Simulation summary

Formula & Case & Functional & Remark & κ$_L$ (300 K, defect IFC perturbation only) [W/m·K] \\
\hline
3C-SiC & Cu$_{C}$, q = +2, S = 1/2, n$_{def}$ = 1 × 10²⁰ cm⁻³, no scattering by free electrons or holes & HSE06 (partly with r²SCAN force constants) + T-matrix and Boltzmann transport & the same calculation in r2SCAN missed its lab check on dopants that give free carriers; the defect's scattering is probably a little low; leaves out scattering by the defect's spin or reorientation; may not be converged in the phonon mesh; rough, as its electronic state depends on the k-points & 170 \\